La2Co2Ge (R-3m) / DFT (r2SCAN) / mass per unit volume 6.352 g cm⁻³ / avg. NN distance r_NN 2.588 angstrom / lattice parameter a 4.022 angstrom / c 26.22 angstrom / Ge-site bond length averaged over the 6 nearest neighbours 2.394 angstrom
FeCu7 (Fm-3m) / DFT (PBEsol) / mass per unit volume 9.022 g cm⁻³ / avg. NN distance r_NN 2.535 angstrom / lattice parameter a 7.170 angstrom / Cu-site bond length averaged over the 12 nearest neighbours 2.535 angstrom